We ran r2SCAN+rVV10 on La(H2PO2)3·H2O (P-1) and found that its hydrostatic pressure coefficient of the energy gap is 46.4 meV/GPa, its calculated band gap volume deformation potential is -1.13 eV, its calculated a_V (lowest direct gap) is -1.24 eV and its hydrostatic bulk modulus is 24.3 GPa.
When monoclinic Cu₃Pt₇ (C2/m) is calculated with r2SCAN, the D(E_F) is 0.73 per eV per atom.
When RhIr2Zn3Ga3 (P-62m) is calculated with r2SCAN, the Im ε_inter at ħω = 0.5 eV is 70, the Im ε_inter at ħω = 0.75 eV is 28, the Im ε_inter at ħω = 1 eV is 31, the Im ε_inter at ħω = 1.25 eV is 28, the Im ε_inter at ħω = 1.5 eV is 17 and the Im ε_inter at ħω = 2 eV is 12.
We ran r2SCAN on thortveitite-type indium digermanate (C2/m) and found that its incompressibility is 150 GPa.
When tetragonal Ag₄RhCa₅ (P4/mmm) is calculated with r2SCAN, the incompressibility is 45 GPa.
We ran r2SCAN on hexagonal Mg₆Ge₂Si (P-62m) and found that its mean atomic volume is 20 Å³/atom.
When Zr3InN (Pmmm) is calculated with r2SCAN, the D(E_F) is 0.64 per eV per atom.
When Pb2PdO6 (Pnnm) is calculated with r2SCAN, the calculated E_g^dir is 0.86 eV and the calculated band-gap energy (incl. SOC) is 0.70 eV.
We ran HSE06 on MgMn5FeO12 (P1) and found that its calculated VBM–CBM gap is 2.4 eV.
We ran r2SCAN on orthorhombic Ru₂ScSiC (Cmcm) and found that its Im ε_inter at ħω = 3 eV is 13 and its Im ε_inter at ħω = 5 eV is 11.
We ran r2SCAN+U on double perovskite MoErSr₂O₆ and found that its mean local plus induced spin moment per Mo atom is 1 Bohr magnetons.
When monoclinic TcFe₂Br₈ (C2/m) is calculated with r2SCAN+U+rVV10, the nearest-neighbour bond length d(Fe–Br) is 2.33 Å and the nearest-neighbour bond length d(Tc–Br) is 2.53 Å.